Simulation summary

At the r²SCAN shifted to the HSE06 gap level, KLi$_{2}$SiF$_{8}$ (space group P$\bar{1}$, No. 2) shows a RI at 589 nm (vibration direction 33° from a) of 1.34, a refractive index at 47° from [001] at a wavelength of 589 nm of 1.35 and an index of refraction at 589 nm along a principal axis tilted 35° from b of 1.51.
According to r²SCAN+U+rVV10 shifted to the HSE06 gap, KHgCoCl$_{5}$ (space group C2/c, No. 15) has a RI (589 nm, ⊥ bc plane) of 1.84, a refractive index n along [010] at λ = 589 nm of 1.88 and a real part of the refractive index for E ∥ c at 589 nm of 1.93.
At the r²SCAN+rVV10 shifted to the HSE06 gap level, C$_{14}$H$_{8}$Br$_{2}$O$_{2}$ (space group P2$_{1}$2$_{1}$2, No. 18) shows an index of refraction for a-polarized light (589 nm) of 2.00, a refractive index n along [010] at λ = 589 nm of 2.10 and a real part of the refractive index for E ∥ c at 589 nm of 1.71.
According to r²SCAN+rVV10 shifted to the HSE06 gap, PdNbI$_{6}$ (space group C2/m, No. 12) has a RI at 589 nm (vibration direction 7° from a) of 3.10, a refractive index n along [010] at λ = 589 nm of 3.05 and a refractive index approximately perpendicular to (001) at a wavelength of 589 nm of 3.69.